First-principles data

Compound & Space group & Functional & Bandwidth of hyperbolic dispersion [eV] & C* value in CIELAB colour space & Lightness in CIE L*a*b* colour space & CIELAB red–green component & b* color value (+ yellow, − blue) & Smallest principal plasma frequency ħω_p [eV] \\
\hline
ScCu3Ga2 & P63/mmc & r2SCAN & 0.08 & 2 & 81 & -1 & 1 & 2.89 \\
LaSnSe & P4/nmm & r2SCAN & 0.51 & 5 & 64 & 4 & -3 & 1.40 \\